DFT results

gaseous PtMe2(PMe3), name: dimethyl(trimethylphosphine)platinum | ωB97M-V//ωB97X-D3(BJ) | Pt 5d character of the orbital vacated on vertical ionization 44 % | C 2p character of the orbital vacated on vertical ionization 32 % | Pt 6s character of the orbital vacated on vertical ionization 14 % | root-mean-square (RMS) radius of the orbital from which the electron is removed in vertical ionization 1.6 Å